Calculated properties

## tetragonal La$_3$Cu$_2$Zn (110) surface [No. 123], 5.1 Å film
DFT-PBEsol results
surface energy per unit area: 0.90 J/m2

## monoclinic Sc$_4$NS (010) surface [No. 12], 10.0 Å film
PET-OMat-S (machine-learned potential) results
surface energy per unit area: 1.19 J/m2

## monoclinic WTaAs$_3$ (100) surface [No. 12], 16.6 Å film
PET-MAD-S 1.6 (machine-learned potential) results
surface energy per unit area: 0.75 J/m2

## Ni4CuSe8 [F-43m], (001) surface, 9.9 Å film
hybrid DFT (HSE06) results
remark: doubtful: it includes the strain energy of another functional's geometry
surface energy per unit area: 0.29 J/m2

## rhombohedral Ta$_3$Nb$_4$Co$_6$ (10-11) surface [No. 166], 8.4 Å film
hybrid DFT (HSE06) results
remark: doubtful: it includes the strain energy of another functional's geometry
surface energy per unit area: 3.13 J/m2

## tetragonal FrTl$_2$Cl$_3$ (100) surface [No. 139], 7.0 Å film
mBEEF results
remark: doubtful: it includes the strain energy of another functional's geometry
surface energy per unit area: 0.21 J/m2

## Ba2Pt2Al [R-3m], (10-10) surface, 7.5 Å film
DFT (r2SCAN) results
remark: doubtful: it includes the strain energy of another functional's geometry
surface energy per unit area: 0.74 J/m2

## NbW2 [Cmmm], (100) surface, 4.8 Å film
DFT (r2SCAN) results
surface energy per unit area: 3.77 J/m2

## PdCrO4 [I41md], (110) surface, 4.5 Å film
r2SCAN+rVV10 results
remark: doubtful: it includes the strain energy of another functional's geometry
surface energy per unit area: 0.89 J/m2

## orthorhombic CsCuS (100) surface [No. 63], 5.3 Å film
DFT-PBEsol results
surface energy per unit area: 0.20 J/m2

## tetragonal Sc$_5$In$_4$Ga (101) surface [No. 123], 9.4 Å film
HSEsol results
remark: doubtful: it includes the strain energy of another functional's geometry
surface energy per unit area: 1.46 J/m2

## tetragonal AuTlS$_2$ (100) surface [No. 127], 3.7 Å film
DFT (r2SCAN) results
surface energy per unit area: 0.23 J/m2

## BaScP [P4/nmm], (100) surface, 10.5 Å film
hybrid DFT (HSE06) results
remark: doubtful: it includes the strain energy of another functional's geometry
surface energy per unit area: 0.78 J/m2

## orthorhombic CsCu$_5$Se$_3$ (100) surface [No. 51], 5.0 Å film
vdW-DF2 results
remark: doubtful: it includes the strain energy of another functional's geometry
surface energy per unit area: 0.38 J/m2

## tetragonal WCo$_3$Al$_2$ (110) surface [No. 123], 5.8 Å film
PET-OMat-S (machine-learned potential) results
surface energy per unit area: 2.49 J/m2

## orthorhombic YAlC (110) surface [No. 63], 6.5 Å film
r2SCAN+SOC results
remark: doubtful: it includes the strain energy of another functional's geometry
surface energy per unit area: 1.93 J/m2

## CaZn2Sb2 [Amm2], (010) surface, 12.9 Å film
PET-OMat-S (machine-learned potential) results
surface energy per unit area: 0.41 J/m2

## ZrSnO4 [I-4m2], (100) surface, 7.9 Å film
DFT (LDA) results
remark: doubtful: it includes the strain energy of another functional's geometry
surface energy per unit area: 1.22 J/m2

## hexagonal Sc$_3$Pt$_2$Sn$_3$ (10-10) surface [No. 189], 6.4 Å film
HISS results
remark: doubtful: it includes the strain energy of another functional's geometry
surface energy per unit area: 1.53 J/m2

## hexagonal iron tetraboride (10-10) surface [No. 194], 4.9 Å film
hybrid DFT (HSE06) results
remark: doubtful: it includes the strain energy of another functional's geometry
surface energy per unit area: 1.66 J/m2

## Gd2S3-type yttrium oxide (001) surface [No. 62], 12.8 Å film
DFT-PBEsol results
surface energy per unit area: 1.94 J/m2
measured: Y2O3 (cubic, Ia-3): mean surface energy = 1.66 J/m² (surface enthalpy)

## monoclinic Ti$_6$C$_3$O$_2$ (110) surface [No. 12], 4.3 Å film
hybrid DFT (HSE06) results
remark: doubtful: it includes the strain energy of another functional's geometry
surface energy per unit area: 2.79 J/m2

## monoclinic Pd$_5$Al$_2$ (001) surface [No. 15], 7.1 Å film
AM05 results
remark: doubtful: it includes the strain energy of another functional's geometry
surface energy per unit area: 1.86 J/m2

## tetragonal TiPdNiAu (100) surface [No. 119], 7.7 Å film
MS-B86bl results
remark: doubtful: it includes the strain energy of another functional's geometry
surface energy per unit area: 2.09 J/m2

## MgCd2Se3 [P-3m1], (10-10) surface, 10.3 Å film
DFT (LDA) results
remark: doubtful: it includes the strain energy of another functional's geometry
surface energy per unit area: 0.77 J/m2

## tetragonal Pt$_4$NiAu (101) surface [No. 123], 10.7 Å film
WC results
remark: doubtful: it includes the strain energy of another functional's geometry
surface energy per unit area: 2.23 J/m2

## orthorhombic Zr$_2$PtSi$_2$ (100) surface [No. 71], 3.8 Å film
PET-MAD-S 1.6 (machine-learned potential) results
surface energy per unit area: 2.40 J/m2

## BaIrCu [C2/m], (100) surface, 10.6 Å film
DFT-PBEsol results
surface energy per unit area: 0.66 J/m2

## C14 Laves phase Mg$_2$Eu (10-10) surface, 10.8 Å film
PET-OMat-S (machine-learned potential) results
surface energy per unit area: 0.57 J/m2

## rhombohedral sodium manganese trichloride (10-11) surface [No. 148], 5.4 Å film
DFT (r2SCAN) results
surface energy per unit area: 0.27 J/m2

## Mg4Rh5Zn [P4/mmm], (110) surface, 4.3 Å film
PET-OMAD-S (machine-learned potential) results
surface energy per unit area: 1.59 J/m2

## orthorhombic TiV$_5$ (100) surface [No. 65], 10.8 Å film
MEAM (force field) results
surface energy per unit area: 2.19 J/m2